First-principles data

- Mn₅Fe intermetallic in Amm2: SevenNet-0 (machine-learned potential) shear modulus (VRH average) 65.95 GPa, polycrystalline Young's modulus (Hill) 182.4 GPa, νH 0.383, vL (polycrystal) 6.393 km/s, isotropic aggregate VS 2.787 km/s, Debye temperature ΘD from the average sound velocity 424.3 K
- Ti₂TaCu₆ intermetallic in P6/mmm, at 4.5 GPa: TM density of states within about 0.2 eV of the Fermi energy 0.472 states/eV per atom
- V₂FeTeS₅ in Cm: SevenNet-0 (machine-learned potential) (remark: doubtful: it includes the strain energy of another functional's geometry) E_form -0.46 eV per atom
- magnesium aluminum phosphide MgAl₂P₂ in P6₃/mmc, keeping the MgIn₂P₂ lattice: WC density of states within about 0.2 eV of the Fermi energy 0.050 states/eV per atom
- strontium sulfide SrS₃ in P4̄2₁m: DFT-r2SCAN elastic modulus C13 18.91 GPa, elastic modulus C33 74.50 GPa, elastic modulus C44 22.56 GPa, νH 0.250, vL (polycrystal) 4.779 km/s, isotropic aggregate VS 2.761 km/s
- iridium germanide IrGe in C2/m: DFT-r2SCAN density of states within about 0.2 eV of the Fermi energy 0.324 states/eV per atom, shear modulus (VRH average) 92.83 GPa, polycrystalline Young's modulus (Hill) 241.3 GPa, νH 0.300, vL (polycrystal) 4.864 km/s, isotropic aggregate VS 2.601 km/s
- B₂AsN in P4̄m2: GFN1-xTB (tight binding) volume 9.3 Å3/atom
- Sc₄RhCo₂Mg intermetallic in R3̄m: DFT-r2SCAN (remark: doubtful: a missing or small moment may come from starting with too little spin, or none) volume 16.9 Å3/atom
- hafnium niobium nitride Hf₄NbN₄ in I4/m, at 5 GPa: PBEsol+DMFT largest persistent d-electron local moment in the paramagnet 0.115 Bohr magnetons, largest equal-time local magnetic moment of any d shell 1.661 Bohr magnetons, effective mass enhancement 1.047
- ruthenium vanadium oxide Ru₂VO₆ in P4₂/mnm, keeping the Ta₂VO₆ lattice: DFT-PBEsol density of states within about 0.4 eV of the Fermi energy 0.785 states/eV per atom
- cesium indium fluoride Cs₂InF₅ in P4/mmm, ε_biax = +0.75% in the (001) plane: DFT-HSE06 unit-cell parameter a 6.816 Å, lattice parameter c 4.254 Å, calculated density 3.997 g/cc, mean nearest-neighbour distance 2.362 Å, distance from cesium to the closest atom in its first coordination shell 3.233 Å, maximum first-shell bond length around cesium 3.408 Å
- MgGeIn₂Sb₂O₈ in Cm, keeping the MgGeAl₂In₂O₈ lattice: DFT-r2SCAN mean nearest-neighbour distance 1.949 Å, average distance from the Sb site to its first coordination shell 2.125 Å